Computed values

AlB2-type NbB$_2$ [P6/mmm, hexagonal], (10-10) plane strained biaxially by +1.6% by PBEsol+SOC → lowest optical phonon at the zone centre (negative if imaginary) 396.7 cm⁻¹
LiTlSSe [Cc] by PET-OMat-S (machine-learned potential) → bulk modulus 30 GPa